DFT results

Crystal  Space group  Case  Method  Remark  Result
rhombohedral InGa4NAs4  R3m  -  r2SCAN meta-GGA  -  volume 21 Å³/atom
orthorhombic GaVO4  Cmcm  (110) facet, 9.2 Å thin film  DFT (PBEsol)  -  ionization energy 4.2 eV
Ti2ZrMoTe8  P2/m  -  rVV10  not the ground state  energy of formation -0.5 eV/atom
tetragonal V5MoFe4  P4/mmm  -  DFT (PBEsol)  -  energy of formation -0.1 eV/atom
triclinic Nb4Ru5Ir  P-1  -  DFT (PBEsol)  -  density of states within about 0.4 eV of the Fermi level 0.709 states/eV per atom
HfZr2TiO8  C2/m  neutral Hf-on-Zr antisite, 36-atom cell  HSE06 hybrid DFT  -  mean outward shift of the defect site's first shell of neighbours -0.007 Å; largest shift of a host atom 0.011 Å
monoclinic Y4P4TeSe3  Cm  -  DFT (PBEsol)  -  energy of formation -1.4 eV/atom
monoclinic CoPt3Ni2  C2/m  (100) facet, 6.5 Å thin film  r²SCAN+rVV10  -  net moment 0.9 μB/atom
1T-TiS2  P-3m1  Si(S), substitution level 1/18  rVV10  -  substitution energy 3.3 eV
hexagonal Ru4Pt  P63/mmc  -  SevenNet-l3i5 (machine-learned potential)  -  energy of formation 0.0 eV/atom
monoclinic SnSeS  Pc  -  DFT-LDA  -  mean electron mass 0.24 m_e
orthorhombic FeNi5B6  Amm2  Al(B) (site 1 of 4), substitution level 1/18  DFT (PBEsol)  -  density of states within about 0.4 eV of the Fermi level 0.364 states/eV per atom; spin polarisation near the Fermi level -5.09 %; net spin moment of the cell 2.375 μB; largest spin moment on one atom 0.787 μB
tetragonal V5Pt4Ni  P4/mmm  -  DFT (PBEsol)  -  elastic constant C33 416.2 GPa; elastic constant C44 164.6 GPa; Poisson's ratio (Hill average) 0.274; longitudinal speed of sound in a polycrystal 5.728 km/s; transverse speed of sound in a polycrystal 3.195 km/s; elastic Debye temperature 446.2 K
trigonal Mg3NbCo8  P3m1  Cu(Mg) (next to 12 Co, 3 Mg and 1 Nb), substitution level 1/9  r²SCAN+rVV10  -  density of states within about 0.4 eV of the Fermi level 0.830 states/eV per atom; spin polarisation near the Fermi level -48.96 %; net spin moment of the cell 36.8 μB; largest spin moment on one atom 1.874 μB
orthorhombic Zr2TiPt2NiGe3  Imm2  -  r²SCAN+rVV10  -  energy of formation -1.0 eV/atom
Zr4PtCu  -  (100) film, about 10 Å thick, with niobium in place of the outermost zirconium  HSE06 hybrid DFT  -  density of states within about 0.2 eV of the Fermi level 0.727 states/eV per atom
SrPtZn  Pnma  (010) surface, 4.4 Å film  r2SCAN meta-GGA  -  mean distance to the nearest neighbour 2.653 Å; distance between the film's outermost nuclei 2.819 Å; shortest distance between two atoms 2.465 Å
monoclinic Zr2NbTe6  C2/m  sheet, N = 2 layers  r²SCAN+D3(BJ)  -  work function 4.8 eV
cubic Ti3Ga2N  P4132  neutral V(N), 24-atom supercell, elemental reference states  HSE06 hybrid DFT  doubtful: it includes the strain energy of another functional's geometry  defect formation energy 4.3 eV
brannerite-type UTi2O6  -  (110) facet, 3.4 Å thin film  HISS  -  electron affinity 3.2 eV
hexagonal Ag3In  P63/mmc  (0001) facet, 9.5 Å thin film  r2SCAN meta-GGA  -  mean distance to the nearest neighbour 2.942 Å; distance between the film's outermost nuclei 7.662 Å; shortest distance between two atoms 2.934 Å
cubic Ti4Co7Ge6  Im-3m  Ta(Ti), substitution level 1/8  HSE06 hybrid DFT  -  density of states within about 0.4 eV of the Fermi level 0.536 states/eV per atom
monoclinic Hf7ZrFe2Ni2As4  Cm  -  r2SCAN meta-GGA  -  density 11.27 g/cm³; mean distance to the nearest neighbour 2.518 Å; lattice constant a 10.57 Å; lattice constant b 7.337 Å; lattice constant c 7.665 Å; β of the conventional cell 112.0 °
tetragonal Nb2PtPd9  P4/mmm  -  MS0  -  density of states within about 0.4 eV of the Fermi level 0.450 states/eV per atom